Computed values

Formula; System; Theory; Remark; Result
clean (110) surface of tungsten; "reaction [C11H19O2]* + Hf(NMe2)4 → NMe2* + [C11H19O2]Hf(NMe2)3* (Hf(NMe2)4 = tetrakis(dimethylamido)hafnium) at a full inhibitor layer of 2,2,6,6-tetramethyl-3,5-heptanedione (enol) (bound by Hthd → C11H19O2* + ½ H2; 1.3 per nm²), in-plane cell area 1.48 nm²"; optB88-vdW//r2SCAN+rVV10; "not checked against measurements; from a constrained structure, not a true saddle"; "transition-state energy (relative to the separated reactants) 4.14 eV; activation barrier (from the adsorbed state) 5.23 eV"
gas-phase dissociative ionization e⁻ + Sn(NEtMe)3 → Sn(NEtMe)2 + NEtMe⁺ (rearranged) + 2 e⁻; -; ωB97M-V//ωB97X-D3(BJ); not checked against measurements; thermochemical threshold energy at 0 K 5.94 eV